Computed values

HSE06 + transition-state theory with r2SCAN prefactors run on O-vacancy defect in a-In-Ga-Zn-O of metal composition In:Ga:Zn = 2:3:1 (atomic), 174-atom sample no. 3 (remark: a learned potential made the glass; not checked against measurements) finished: lg(D / cm² s⁻¹) at 100 °C for q = +2 = -20.7, lg(D / cm² s⁻¹) at 200 °C for q = +2 = -16.9, lg(D / cm² s⁻¹) at 300 °C for q = +2 = -14.4, lg(D / cm² s⁻¹) at 400 °C for q = +2 = -12.7
HISS + transition-state theory with r2SCAN prefactors run on an O vacancy in amorphous In-Ga oxide (In:Ga = 2:1), mean over samples (remark: a learned potential made the glass; not checked against measurements) finished: lg(D / cm² s⁻¹) at 100 °C for q = +2 = -21.6, lg(D / cm² s⁻¹) at 200 °C for q = +2 = -17.2, lg(D / cm² s⁻¹) at 300 °C for q = +2 = -14.4, lg(D / cm² s⁻¹) at 400 °C for q = +2 = -12.3
HISS + transition-state theory with r2SCAN prefactors run on interstitial hydrogen in amorphous indium gallium zinc oxide (In:Ga:Zn = 1:4:1), mean over samples (remark: a learned potential made the glass; the activation energy is too high, to judge by measurements) finished: lg(D / cm² s⁻¹) at 100 °C for q = +1 = -21.8, lg(D / cm² s⁻¹) at 200 °C for q = +1 = -17.4, lg(D / cm² s⁻¹) at 300 °C for q = +1 = -14.6, lg(D / cm² s⁻¹) at 400 °C for q = +1 = -12.7
HISS + transition-state theory with r2SCAN prefactors run on O vacancy in a-InGaZnO₄ (quench rate 3 K/ps), 168-atom sample no. 1 (remark: a learned potential made the glass; not checked against measurements; the highest saddle's energy is only estimated) finished: log10 D_eff [cm²/s] (T = 100 °C, E_F = CBM, trapping at q = 0) = -25.0, log10 D_eff [cm²/s] (T = 200 °C, E_F = CBM, trapping at q = 0) = -19.5, log10 D_eff [cm²/s] (T = 300 °C, E_F = CBM, trapping at q = 0) = -15.9, log10 D_eff [cm²/s] (T = 400 °C, E_F = CBM, trapping at q = 0) = -13.5
HSE06 + transition-state theory with r2SCAN prefactors run on interstitial H in amorphous In-Zn oxide (In:Zn = 5:1), 174-atom sample no. 6 (remark: a learned potential made the glass; the activation energy is too high, to judge by measurements) finished: lg(D / cm² s⁻¹) at 100 °C for q = +1 = -18.3, lg(D / cm² s⁻¹) at 200 °C for q = +1 = -14.6, lg(D / cm² s⁻¹) at 300 °C for q = +1 = -12.3, lg(D / cm² s⁻¹) at 400 °C for q = +1 = -10.6
HSE06 + transition-state theory with r2SCAN prefactors run on O-vacancy defect in a-In-Ga-Zn-O of metal composition In:Ga:Zn = 3:1:2 (atomic), 168-atom sample no. 1 (remark: a learned potential made the glass; not checked against measurements; corrected for the glass's own relaxation) finished: lg(D / cm² s⁻¹) at 100 °C for q = +2 = -19.2, lg(D / cm² s⁻¹) at 200 °C for q = +2 = -15.4, lg(D / cm² s⁻¹) at 300 °C for q = +2 = -12.9, lg(D / cm² s⁻¹) at 400 °C for q = +2 = -11.2
r2SCAN + transition-state theory run on hydrogen interstitial defect in a-In-Zn-O, In/Zn = 1/5, 150-atom sample no. 6 (remark: a learned potential made the glass; the activation energy is too high, to judge by measurements) finished: lg(D / cm² s⁻¹) at 100 °C for q = +1 = -14.7, lg(D / cm² s⁻¹) at 200 °C for q = +1 = -12.0, lg(D / cm² s⁻¹) at 300 °C for q = +1 = -10.2, lg(D / cm² s⁻¹) at 400 °C for q = +1 = -9.0
HSE06 + transition-state theory with r2SCAN prefactors run on O-vacancy defect in a-In-Ga-Zn-O of metal composition In:Ga:Zn = 3:1:1 (atomic), 168-atom sample no. 8 (remark: a learned potential made the glass; not checked against measurements) finished: lg(D / cm² s⁻¹) at 100 °C for q = +2 = -23.0, lg(D / cm² s⁻¹) at 200 °C for q = +2 = -18.5, lg(D / cm² s⁻¹) at 300 °C for q = +2 = -15.7, lg(D / cm² s⁻¹) at 400 °C for q = +2 = -13.7
HSE06 (relaxed in HSE06) + transition-state theory with r2SCAN prefactors run on V_O in amorphous Ga-Zn-O (Ga:Zn = 1:1 at. ratio), 162-atom sample no. 5 (remark: a learned potential made the glass; not checked against measurements; a lower path may be missing) finished: log10 D_eff [cm²/s] (T = 100 °C, E_F = CBM, trapping at q = 0) = -27.3, log10 D_eff [cm²/s] (T = 200 °C, E_F = CBM, trapping at q = 0) = -21.7, log10 D_eff [cm²/s] (T = 300 °C, E_F = CBM, trapping at q = 0) = -18.1, log10 D_eff [cm²/s] (T = 400 °C, E_F = CBM, trapping at q = 0) = -15.6
DD-PBE0 + transition-state theory with r2SCAN prefactors run on interstitial H in amorphous In-Ga-Zn oxide (In:Ga:Zn = 2:1:1), 171-atom sample no. 5 (remark: a learned potential made the glass; the activation energy is too high, to judge by measurements) finished: lg(D / cm² s⁻¹) at 100 °C for q = +1 = -22.5, lg(D / cm² s⁻¹) at 200 °C for q = +1 = -18.1, lg(D / cm² s⁻¹) at 300 °C for q = +1 = -15.1, lg(D / cm² s⁻¹) at 400 °C for q = +1 = -13.1
HISS + transition-state theory with r2SCAN prefactors run on hydrogen interstitial defect in a-In-Ga-O, In/Ga = 3/1, 180-atom sample no. 5 (remark: a learned potential made the glass; the activation energy is too high, to judge by measurements) finished: lg(D / cm² s⁻¹) at 100 °C for q = +1 = -22.1, lg(D / cm² s⁻¹) at 200 °C for q = +1 = -17.5, lg(D / cm² s⁻¹) at 300 °C for q = +1 = -14.6, lg(D / cm² s⁻¹) at 400 °C for q = +1 = -12.5
HSE06 + transition-state theory with r2SCAN prefactors run on O-vacancy defect in a-In-Ga-Zn-O of metal composition In:Ga:Zn = 1:1:2 (atomic), 162-atom sample no. 8 (remark: a learned potential made the glass; not checked against measurements; corrected for the glass's own relaxation) finished: lg(D / cm² s⁻¹) at 100 °C for q = +2 = -15.8, lg(D / cm² s⁻¹) at 200 °C for q = +2 = -12.9, lg(D / cm² s⁻¹) at 300 °C for q = +2 = -11.1, lg(D / cm² s⁻¹) at 400 °C for q = +2 = -9.8